Calculated properties

formula	space group	theory	result
CoMg8Sn2	#12	DFT-r2SCAN	modulus of the Co atomic spin moment with SO coupling 1.42 μB
Ba4CrO12Sn3	#229	r²SCAN+U	modulus of the Cr atomic spin moment with SO coupling 1.78 μB; total spin moment M_spin with spin–orbit coupling (SOC) 2.00 μB per formula unit
Ti3AuO	Pm-3m	DFT-r2SCAN	modulus of the Ti atomic spin moment with SO coupling 0.40 μB; total spin moment M_spin with spin–orbit coupling (SOC) 1.90 μB per formula unit
Eu2Ga9Ir3	#63	DFT-r2SCAN	modulus of the Eu atomic spin moment with SO coupling 6.66 μB
LiBiCu2O4	P4/nmm	DFT-r2SCAN	modulus of the Cu atomic spin moment with SO coupling 0.58 μB
Br6Fr2U	#225	r²SCAN+U	modulus of the U atomic spin moment with SO coupling 1.84 μB; total spin moment M_spin with spin–orbit coupling (SOC) 1.90 μB per formula unit
EuN4UY2	#11	DFT-r2SCAN	modulus of the Eu atomic spin moment with SO coupling 6.39 μB; total spin moment M_spin with spin–orbit coupling (SOC) 8.14 μB per formula unit
CrS6U2	#14	DFT-r2SCAN	modulus of the Cr atomic spin moment with SO coupling 2.57 μB; modulus of the U atomic spin moment with SO coupling 1.53 μB; total spin moment M_spin with spin–orbit coupling (SOC) 5.77 μB per formula unit
CsPtS2	Cmcm	r²SCAN+rVV10	modulus of the Pt atomic spin moment with SO coupling 0.21 μB; modulus of the S atomic spin moment with SO coupling 0.11 μB
FeO6RaTe	#149	r²SCAN+U	modulus of the Fe atomic spin moment with SO coupling 3.42 μB; total spin moment M_spin with spin–orbit coupling (SOC) 4.00 μB per formula unit
C3Hf4S3V2	#15	DFT-r2SCAN	modulus of the V atomic spin moment with SO coupling 1.09 μB
GdHgRbSe3	#63	r²SCAN+rVV10	modulus of the Gd atomic spin moment with SO coupling 6.96 μB